Simulation summary

rutile-type SiO2 by SevenNet-l3i5+D3(BJ) (machine-learned potential) => energy per atom referenced to the P213 structure 73.46 meV per atom